Calculated properties

According to ωB97M-V without VV10//ωB97X-D3(BJ), gaseous TeMe(CF3) (name: methyl(trifluoromethyl)tellurium) has a dipole moment of 2.46 D.
According to PBE0-D3(BJ), gaseous Ta(tBu)Cl4 has a dipole moment of 2.76 D, a HOMO energy of -8.20 eV, a theoretical HOMO-LUMO gap of 5.07 eV, a zero-point energy of 331.3 kJ/mol, a standard entropy at 298 K of 501 J/(mol K) and a harmonic wavenumber of the strongest infrared band of 396 cm-1.
At the PBE0-D3(BJ) level, gaseous GeF4(NCMe) (NCMe: acetonitrile) shows a dipole moment of 8.46 D, a HOMO energy of -10.79 eV, a theoretical HOMO-LUMO gap of 9.90 eV, a zero-point energy of 148.9 kJ/mol, a standard entropy at 298 K of 420 J/(mol K) and a harmonic wavenumber of the strongest infrared band of 768 cm-1.
At the PBE0-D3(BJ) level, gaseous Co(iPr-amd)2 (iPr-amd: N,N'-diisopropylacetamidinate) shows a dipole moment of 0.12 D, a HOMO energy of -5.37 eV, a theoretical HOMO-LUMO gap of 5.08 eV, a zero-point energy of 1279.4 kJ/mol and a standard entropy at 298 K of 775 J/(mol K).
At the ωB97X-D3(BJ) level, gaseous Mo(OH)2Cl2 shows a dipole moment of 1.90 D.
At the rev-vdW-DF2 level, gaseous Mo(C8H12Ge)(CO)3 (C8H12Ge has SMILES [CH2-][Ge]([CH3])([CH3])[c]1cc[cH-]c1) (from the crystal with space group P-1, 4 formula units per primitive cell) shows a dipole moment of 4.47 D, a mean Mo-C bond length of 2.231 Å and a mean Mo-Ge bond length of 3.208 Å.
According to ωB97M-V without VV10//ωB97X-D3(BJ), gaseous InMe(NH2)2 (name: diamido(methyl)indium) has a dipole moment of 1.33 D.
At the scalar-relativistic r2SCAN level, a neutral Li atom interacting with a neutral Cs atom in vacuum (lowest state found, a positive value means Cs is the positive end of the dipole) shows a dipole moment (1.4 Å apart) of 4.57 D, a dipole moment (1.5 Å apart) of 4.86 D, a dipole moment (1.6 Å apart) of 5.08 D, a dipole moment (1.8 Å apart) of 5.35 D, a dipole moment (2 Å apart) of 5.45 D and a dipole moment (2.2 Å apart) of 4.09 D.
At the ωB97X-D3(BJ) level, gaseous IrH2(SiHCl2)(CO)3 shows a dipole moment of 4.13 D.
At the PBE0-D3(BJ) level, gaseous NbI5 shows a dipole moment of 0.00 D, a HOMO energy of -7.27 eV, a theoretical HOMO-LUMO gap of 2.99 eV, a zero-point energy of 8.9 kJ/mol and a standard entropy at 298 K of 475 J/(mol K).
At the ωB97M-V without VV10//ωB97X-D3(BJ) level, gaseous Ru(O2CH) (name: (formato)ruthenium) shows a dipole moment of 3.07 D.
At the scalar-relativistic r2SCAN level, a neutral Li atom interacting with a neutral Os atom in vacuum (lowest state found, a positive value means Os is the positive end of the dipole) shows a dipole moment (0.9 Å apart) of 1.63 D, a dipole moment (1 Å apart) of 1.28 D, a dipole moment (1.1 Å apart) of 0.86 D, a dipole moment (1.2 Å apart) of 0.38 D, a dipole moment (1.3 Å apart) of -2.20 D and a dipole moment (1.4 Å apart) of -2.27 D.
According to ωB97M-V without VV10//ωB97X-D3(BJ), gaseous BMe2(SMe) (name: (methanethiolato)dimethylborane) has a dipole moment of 1.42 D.
According to scalar-relativistic r2SCAN, a neutral B atom interacting with a neutral Re atom in vacuum (lowest state found, a positive value means Re is the positive end of the dipole) has a dipole moment (0.2 Å apart) of 1.08 D, a dipole moment (0.25 Å apart) of 1.28 D, a dipole moment (0.3 Å apart) of 1.46 D, a dipole moment (0.35 Å apart) of 1.49 D, a dipole moment (0.4 Å apart) of 1.44 D and a dipole moment (0.45 Å apart) of 1.48 D.
At the PBE0-D3(BJ) level, gaseous [Zr(SH)4]2 shows a dipole moment of 2.27 D, a HOMO energy of -7.52 eV, a theoretical HOMO-LUMO gap of 4.37 eV, a zero-point energy of 194.9 kJ/mol, a standard entropy at 298 K of 652 J/(mol K) and a harmonic wavenumber of the strongest infrared band of 350 cm-1.
At the scalar-relativistic r2SCAN level, a neutral K atom interacting with a neutral Ca atom in vacuum (lowest state found, a positive value means Ca is the positive end of the dipole) shows a dipole moment (3 Å apart) of -4.46 D, a dipole moment (3.25 Å apart) of -2.16 D, a dipole moment (3.5 Å apart) of -2.50 D and a dipole moment (3.75 Å apart) of -2.72 D.